First-principles data

gas-phase reaction Ru(C2H5)Cp(CO)2 + SiH3NHSiH3 → Ru(N(SiH3)2)Cp(CO)2 + C2H6, second reactant: a molecular model of an imide bridge; surface modeled: silicon nitride / ωB97M-V//ωB97X-D3(BJ) (remark: not checked against measurements; one step's saddle wasn't found in DFT) / transition-state enthalpy at 298 K (relative to the separated reactants, singlet path, step 1 of 2): 188.4 kJ/mol
gas-phase ligand exchange PtH2(CH3)Cp + BH3 → PtH3Cp + BH2CH3 / r2SCAN-D4//ωB97X-D3(BJ) (remark: not checked against measurements; a lower saddle may exist; part of the path wasn't followed, so the barrier may be higher) / transition-state enthalpy at 298 K (relative to the separated reactants, singlet path): 45.7 kJ/mol
ligand redistribution IrCl(CO)$_3$(g) + SiH(CH$_3$)$_3$(g) → IrH(CO)$_3$(g) + SiCl(CH$_3$)$_3$(g) / PW6B95-D3(BJ)//ωB97X-D3(BJ) (remark: not checked against measurements) / transition-state enthalpy at 298 K (relative to the separated reactants, singlet path, step 2 of 2): 36.4 kJ/mol
ligand redistribution MoO$_2$Br$_2$(g) + TiCl$_4$(g) → MoO$_2$BrCl(g) + TiBrCl$_3$(g) / ωB97M-V//ωB97X-D3(BJ) (remark: not checked against measurements; a lower saddle may exist) / transition-state enthalpy at 298 K (relative to the separated reactants, singlet path, step 2 of 2): 26.5 kJ/mol
Pt(PF$_3$)$_3$ + N$_2$O → PtO(PF$_3$)$_3$ + N$_2$ (O transfer, gas phase) / ωB97M-V//ωB97X-D3(BJ) (remark: this method missed its lab check on activation energies; strong spin-orbit coupling is left out; a far lower saddle may exist) / transition-state enthalpy at 298 K (relative to the separated reactants, triplet path, step 2 of 2): 215.2 kJ/mol
the gas-phase protolysis Ru(CH2CHCH2)2(cod) + HI → Ru(CH2CHCH2)(cod)I + CH3CHCH2, cod: 1,5-cyclooctadiene / PW6B95-D3(BJ)//ωB97X-D3(BJ) (remark: the same calculation in ωB97M-V missed its lab check on activation energies) / transition-state enthalpy at 298 K (relative to the separated reactants, singlet path, step 1 of 2): 32.3 kJ/mol
gas-phase ligand exchange Ni(CH2CHCH2)Cp + SiF4 → NiCpF + SiF3CH2CHCH2 / PBE0-D3(BJ)//ωB97X-D3(BJ) (remark: not checked against measurements; spin-contaminated) / transition-state enthalpy at 298 K (relative to the separated reactants, singlet path, step 1 of 2): 118.5 kJ/mol
gas-phase ligand exchange Rh(EtCp)(CO)2 + Al(CH3)3 → Rh(CH3)(CO)2 + Al(EtCp)(CH3)2 / r2SCAN-D4//ωB97X-D3(BJ) (remark: not checked against measurements; one step's saddle wasn't found in DFT) / transition-state enthalpy at 298 K (relative to the separated reactants, singlet path, step 1 of 2): 77.2 kJ/mol
ligand redistribution TaF$_5$(g) + In(CH$_3$)$_3$(g) → Ta(CH$_3$)F$_4$(g) + In(CH$_3$)$_2$F(g) / PBE0-D3(BJ)//ωB97X-D3(BJ) (remark: not checked against measurements) / transition-state enthalpy at 298 K (relative to the separated reactants, singlet path, step 2 of 2): -47.9 kJ/mol
gas-phase silylation Ir(cod)Cp + SiH4 → Ir(SiH3)(cod) + CpH, cod: 1,5-cyclooctadiene / PW6B95-D3(BJ)//ωB97X-D3(BJ) (remark: not checked against measurements; a lower saddle may exist) / transition-state enthalpy at 298 K (relative to the separated reactants, singlet path, step 2 of 2): 125.4 kJ/mol
gas-phase exchange Pt(CH$_3$)$_2$(cod) + GeH$_4$ = PtH(CH$_3$)(cod) + GeH$_3$CH$_3$, cod: 1,5-cyclooctadiene / r2SCAN-D4//ωB97X-D3(BJ) (remark: not checked against measurements) / transition-state enthalpy at 298 K (relative to the separated reactants, singlet path, step 2 of 2): 115.8 kJ/mol
ligand redistribution IrHF$_5$(g) + AlH$_3$(g) → IrH$_2$F$_4$(g) + AlH$_2$F(g) / r2SCAN-D4//ωB97X-D3(BJ) (remark: not checked against measurements; strong spin-orbit coupling is left out) / transition-state enthalpy at 298 K (relative to the separated reactants, quartet path, step 1 of 2): -245.8 kJ/mol
gas-phase ligand exchange Sc(Me-amd)Cp2 + SiH2Cl2 → ScCp2Cl + SiH2ClN(C(CH3)(NCH3))(CH3), Me-amd: N,N'-dimethylacetamidinate / PBE0-D3(BJ)//ωB97X-D3(BJ) (remark: not checked against measurements) / transition-state enthalpy at 298 K (relative to the separated reactants, singlet path, step 2 of 2): 8.3 kJ/mol
ligand redistribution RhCl(CO)$_2$(g) + SiF$_4$(g) → RhF(CO)$_2$(g) + SiClF$_3$(g) / r2SCAN-D4//ωB97X-D3(BJ) (remark: not checked against measurements) / transition-state enthalpy at 298 K (relative to the separated reactants, singlet path, step 1 of 2): -6.9 kJ/mol
ligand redistribution NiCl$_2$(g) + SiH$_2$Cl$_2$(g) → NiHCl(g) + SiHCl$_3$(g) / PW6B95-D3(BJ)//ωB97X-D3(BJ) (ωB97X-V for some structures) (remark: not checked against measurements) / transition-state enthalpy at 298 K (relative to the separated reactants, triplet path, step 1 of 2): 13.1 kJ/mol
the gas-phase oxidative addition NiCl2 + N2H4 → Ni(NH2)2Cl2 / PW6B95-D3(BJ)//ωB97X-D3(BJ) (ωB97X-V for some structures) (remark: the same calculation in ωB97M-V missed its lab check on activation energies; spin-contaminated; part of the path wasn't followed, so the barrier may be higher) / transition-state enthalpy at 298 K (relative to the separated reactants, singlet path): 130.6 kJ/mol
gas-phase oxidative addition IrCp + CH4 → IrH(CH3)Cp / r2SCAN-D4//ωB97X-D3(BJ) (remark: the same calculation in ωB97M-V missed its lab check on activation energies; DFT didn't confirm the whole path; strong spin-orbit coupling is left out) / transition-state enthalpy at 298 K (relative to the separated reactants, singlet path, step 2 of 2): -39.7 kJ/mol
gas-phase oxidative addition Ru(cymene) + HF → RuH(cymene)F, cymene: p-cymene / PW6B95-D3(BJ)//ωB97X-D3(BJ) (ωB97X-V for some structures) (remark: the same calculation in ωB97M-V missed its lab check on activation energies; one step's saddle wasn't found in DFT) / transition-state enthalpy at 298 K (relative to the separated reactants, singlet path, step 2 of 2): 23.2 kJ/mol
the gas-phase ligand exchange PtH2(CH3)Cp + AlH3 → PtH3Cp + AlH2(CH3) / CCSD(T)//ωB97X-D3(BJ) (remark: not checked against measurements; one step's saddle wasn't found in DFT; its basis overbinds saddles with such heavy atoms, so the barrier is probably too low) / transition-state enthalpy at 298 K (relative to the separated reactants, singlet path, step 1 of 2): 36.8 kJ/mol
gas-phase exchange reaction Ta(N(CH$_3$)$_2$)5 + SiH$_2$Cl$_2$ → Ta(N(CH$_3$)$_2$)4Cl + SiH$_2$ClN(CH$_3$)$_2$ / PBE0-D3(BJ)//ωB97X-D3(BJ) (remark: not checked against measurements) / transition-state enthalpy at 298 K (relative to the separated reactants, singlet path, step 1 of 2): 10.7 kJ/mol
formation of RhH$_3$(PF$_3$)$_3$ from RhH(PF$_3$)$_3$ and H$_2$ by gas-phase oxidative addition / PBE0-D3(BJ)//ωB97X-D3(BJ) (remark: the same calculation in ωB97M-V missed its lab check on activation energies; DFT didn't confirm the whole path) / transition-state enthalpy at 298 K (relative to the separated reactants, singlet path, step 2 of 2): -32.5 kJ/mol
the gas-phase protolysis MoO(NH2)2Cl2 + NH3 → MoO(NH2)3Cl + HCl / r2SCAN-D4//ωB97X-D3(BJ) (remark: the same calculation in ωB97M-V missed its lab check on activation energies; a lower saddle may exist) / transition-state enthalpy at 298 K (relative to the separated reactants, singlet path, step 1 of 2): 36.5 kJ/mol
the gas-phase ligand exchange MoI4 + BCl3 → MoClI3 + BCl2I / ωB97M-V//ωB97X-D3(BJ) (remark: not checked against measurements) / transition-state enthalpy at 298 K (relative to the separated reactants, triplet path, step 2 of 2): 34.1 kJ/mol
the gas-phase ligand exchange HfI4 + TiCl4 → HfClI3 + TiCl3I / PW6B95-D3(BJ)//ωB97X-D3(BJ) (remark: not checked against measurements; a lower saddle may exist) / transition-state enthalpy at 298 K (relative to the separated reactants, singlet path, step 1 of 2): -20.7 kJ/mol